Calculated properties

Formula; Space group; Method; Remark; Mixing enthalpy with respect to P4̄m2 HfZrO₄ and P4̄m2 HfSnO₄ [meV per atom]
Hf₂O₈SnZr; I4̄2m, no. 121; PBE; doubtful: the cell and its end members may not have kept one structure; -7.582